DFT results

stannite Ag2CdGeSe4 (space group I-42m), Er on Cd's site | HSE06 (remark: 4f levels left out) | transition level above valence band (+1/0) 0.86 eV | transition level below conduction band (+1/0) 0.01 eV
MgZn3S4 (space group P-43m), F on S's site | HSE06 | transition level above valence band (+1/-1) 2.86 eV | transition level below conduction band (+1/-1) 0.71 eV
C2 Cs2 O4 (space group P21/c), F-for-O substitution, reduced coordinates (0.5, 0.15, 0.77), position 4e | HSE06 (remark: further charges may be stable) | transition level above valence band (+1/0) 2.76 eV | transition level below conduction band (+1/0) 3.16 eV | transition level above valence band (0/-1) 3.80 eV | transition level below conduction band (0/-1) 2.12 eV
Be1 Mg1 Se2 (space group I-42d), Be interstitial | HSE06 | transition level above valence band (+2/0) 2.51 eV | transition level below conduction band (+2/0) 1.14 eV
Mg2GeO4 (space group Pnma), interstitial O | HSE06 | transition level above valence band (+2/+1) 0.19 eV | transition level below conduction band (+2/+1) 5.28 eV | transition level above valence band (+1/0) 1.13 eV | transition level below conduction band (+1/0) 4.35 eV | transition level above valence band (0/-2) 3.82 eV | transition level below conduction band (0/-2) 1.65 eV
C8H20Cl4N2Pb (space group P21/c), S-for-Cl substitution, reduced coordinates (0.04, 0.69, 0.22), position 4e | HSE06 (remark: further charges may be stable; By its imaginary polar vibration the perfect crystal would distort at 0 K, and these numbers are for the undistorted form) | transition level above valence band (+1/0) 0.93 eV | transition level below conduction band (+1/0) 2.96 eV | transition level above valence band (0/-1) 1.02 eV | transition level below conduction band (0/-1) 2.88 eV
Ba4Hf3O10 (space group I4/mmm), V on Hf's site, site 4e at 0 0 0.14 | r2SCAN with HSE06 band edges | transition level above valence band (+1/0) 2.22 eV | transition level below conduction band (+1/0) 2.97 eV | transition level above valence band (0/-1) 3.16 eV | transition level below conduction band (0/-1) 2.03 eV | transition level above valence band (-1/-2) 4.08 eV | transition level below conduction band (-1/-2) 1.11 eV
Ba2 Sb2 Zn1 (space group Ibam), C-for-Sb substitution | r2SCAN+rVV10 with HSE06 band edges (remark: further charges may be stable) | transition level above valence band (+1/-1) 0.34 eV | transition level below conduction band (+1/-1) 0.46 eV
P1 Sr1 Te3 (space group P21/c), N-for-P substitution | HSE06 (remark: further charges may be stable) | transition level above valence band (+2/0) 0.30 eV | transition level below conduction band (+2/0) 1.55 eV | transition level above valence band (0/-2) 1.42 eV | transition level below conduction band (0/-2) 0.43 eV
Tb3CuSiSe7 (space group P63), Mg on Cu's site | HSE06 (remark: 4f levels left out) | transition level above valence band (+1/0) 2.32 eV | transition level below conduction band (+1/0) 0.03 eV
Cu2 Ge1 Se4 Sr1 (space group Ama2), Cu vacancy | HSE06 | transition level above valence band (0/-1) 0.09 eV | transition level below conduction band (0/-1) 1.61 eV
In1 O3 Pr1 (space group Pnma), Mg-for-Pr substitution | r2SCAN with HSE06 band edges (remark: 4f levels left out) | transition level above valence band (0/-1) 0.77 eV | transition level below conduction band (0/-1) 3.44 eV